orthorhombic PtSi(100) contact on scheelite-type HfGeO4(112) / r2SCAN+rVV10 with HSE06 band edges (remark: this method failed a lab check: a barrier's change between two metals on one substrate) / Ec − EF at the interface 2.01 eV / EF − Ev at the interface 4.23 eV
perovskite YScO3(110)/orthorhombic BiVO4(010) interface / r2SCAN+rVV10 / W_sep 1.43 J/m2 / closest atomic contact across the interface 1.80 angstrom / interface dipole potential step ΔV -0.464 eV
orthorhombic MgB4(001)/orthorhombic PdF4(010) interface / r2SCAN+rVV10 / closest atomic contact across the interface 1.40 angstrom
marcasite-type CuSe2(010)/orthorhombic RbO(011) interface / r2SCAN+rVV10 / closest atomic contact across the interface 3.42 angstrom / interface dipole potential step ΔV 3.43 eV
hexagonal Ho(0001)/rhombohedral GeSb2Te4(0001) interface / r2SCAN+rVV10 (remark: this method failed a lab check: work of separation) / W_sep 1.63 J/m2
spinel Mg2GeO4(110)/orthorhombic Bi2S3(100) interface / r2SCAN+rVV10 / W_sep 0.816 J/m2 / closest atomic contact across the interface 2.15 angstrom / interface dipole potential step ΔV -0.354 eV
P6/mmm YCo5(10-10) on R-3 CaPtF6(01-12) / r2SCAN+rVV10 / closest atomic contact across the interface 2.00 angstrom / interface dipole potential step ΔV -2.36 eV
spinel ZnRh2O4(110)/monoclinic TiS3(001) / r2SCAN+rVV10 with HSE06 band edges / barrier height for holes going from ZnRh2O4 to TiS3 -0.235 eV / barrier height for electrons going from TiS3 to ZnRh2O4 1.61 eV
CsCl-type SmRh(100)/orthorhombic InS(010) interface, fit 2 / r2SCAN+rVV10 / closest atomic contact across the interface 2.27 angstrom / interface dipole potential step ΔV -1.67 eV
Sc6Sn2O (space group Fm-3m) / DFT-r2SCAN / net magnetic moment μ 0.50 μB per atom
cubic PbS(100)/cubic Ge(100) interface / r2SCAN+rVV10 / closest atomic contact across the interface 3.13 angstrom / interface dipole potential step ΔV -0.636 eV
rhombohedral Ga2O3(0001)/cubic Na2Se(111) interface / r2SCAN+rVV10 / W_sep 1.92 J/m2 / closest atomic contact across the interface 2.28 angstrom / interface dipole potential step ΔV 2.53 eV
Zn0.5Cd0.5Se/Zn0.375Cd0.1875Mg0.4375Se on InP(001) / HSE06 with spin–orbit coupling / barrier height for electrons going from Zn0.5Cd0.5Se to Zn0.375Cd0.1875Mg0.4375Se 0.450 eV / barrier height for holes going from Zn0.5Cd0.5Se to Zn0.375Cd0.1875Mg0.4375Se 0.319 eV / theoretical bandgap of Zn0.5Cd0.5Se 1.75 eV / theoretical bandgap of Zn0.375Cd0.1875Mg0.4375Se 2.52 eV
hexagonal Tb(0001)/rhombohedral Y2C(0001) interface / r2SCAN+rVV10 / W_sep 2.13 J/m2 / closest atomic contact across the interface 3.84 angstrom / contact potential difference Φ(Tb) − Φ(Y2C) -0.653 eV
Ca2Hg (112) (space group Pnma) / DFT-r2SCAN / E_vac − EF 3.03 eV
cubic PrN(100)/loellingite FeAs2(101) / r2SCAN+rVV10 with HSE06 band edges (remark: 4f levels left out) / barrier height for holes going from PrN to FeAs2 -0.345 eV / barrier height for electrons going from FeAs2 to PrN -1.25 eV
C15 NdPt2(111) contact on hexagonal BN(0001) / r2SCAN+rVV10 with HSE06 band edges (remark: this method failed a lab check: a barrier's change between two metals on one substrate; 4f levels left out) / Ec − EF at the interface 1.93 eV / EF − Ev at the interface 3.59 eV
I41/a BaWO4(001) on P63/mmc MoSe2(0001) / r2SCAN+rVV10 / W_sep 0.298 J/m2 / closest atomic contact across the interface 3.12 angstrom / interface dipole potential step ΔV -0.0172 eV
Fm-3m Al(100) on P42/nmc ZrO2(001) / r2SCAN+rVV10 (remark: this method failed a lab check: work of separation) / W_sep 1.16 J/m2
tetragonal CuGaTe2(110)/tetragonal MgF2(101) interface / r2SCAN+rVV10 / W_sep 0.204 J/m2 / closest atomic contact across the interface 2.18 angstrom / interface dipole potential step ΔV -0.163 eV
rhombohedral TlSbTe2(0001)/cubic Si(111) / r2SCAN+rVV10 with HSE06 band edges / barrier height for holes going from TlSbTe2 to Si 0.00247 eV / barrier height for electrons going from Si to TlSbTe2 -1.00 eV
C2/m BaBiO3(111) on Cmcm NaAlF4(010) / r2SCAN+rVV10 with HSE06 band edges / barrier height for holes going from BaBiO3 to NaAlF4 5.26 eV / barrier height for electrons going from NaAlF4 to BaBiO3 -3.45 eV
Y2MgNi16 (space group R3m) / DFT-r2SCAN / net magnetic moment μ 0.37 μB per atom
Co in Cu at 550 K / DFT-r2SCAN / GB segregation free energy -0.066 eV / segregation energy at the most favourable site -0.074 eV / volume change per dissolved impurity atom 0.419 Å^3
rhombohedral GeSb2Te4(0001)/hexagonal ZnS(10-10) [4H polytype] interface, fit 3 / r2SCAN+rVV10 / W_sep 0.265 J/m2 / closest atomic contact across the interface 2.82 angstrom / interface dipole potential step ΔV -0.523 eV
hexagonal TaB2(0001)/tetragonal Cu2ZnSiTe4(103) interface / r2SCAN+rVV10 (remark: this method failed a lab check: work of separation) / W_sep 2.75 J/m2
junction between GaAsSb (Sb content 50%) and Al0.3125Ga0.6875As0.75Sb0.25 (substrate: Al0.3125Ga0.6875As0.75Sb0.25(001)) / HSE06 with spin–orbit coupling / barrier height for electrons going from GaAs0.5Sb0.5 to Al0.3125Ga0.6875As0.75Sb0.25 0.0697 eV / barrier height for holes going from GaAs0.5Sb0.5 to Al0.3125Ga0.6875As0.75Sb0.25 0.404 eV / theoretical bandgap of GaAs0.5Sb0.5 0.816 eV / theoretical bandgap of Al0.3125Ga0.6875As0.75Sb0.25 1.29 eV
Dy3FeGe3 (space group C2/m) / r2SCAN+rVV10 / volume 20.6 Å3/atom
PbFCl-type CaHBr(001)/cubic InP(100) interface / r2SCAN+rVV10 / W_sep 0.210 J/m2 / closest atomic contact across the interface 3.37 angstrom / interface dipole potential step ΔV -0.261 eV
CdBeS2 (space group Pna21) / derived from HSE06 and from an estimate of the branch point (r2SCAN) / shifted CNL position E_CNL − EV 1.933 eV
cubic CdTe(100)/orthorhombic BaTiO3(100) interface, fit 2 / r2SCAN+rVV10 / W_sep 0.597 J/m2 / closest atomic contact across the interface 2.19 angstrom / interface dipole potential step ΔV 2.53 eV
monoclinic NdS2(100)/tetragonal ZrO2(001) / r2SCAN+rVV10 with HSE06 band edges (remark: 4f levels left out) / barrier height for holes going from NdS2 to ZrO2 2.82 eV / barrier height for electrons going from ZrO2 to NdS2 -1.85 eV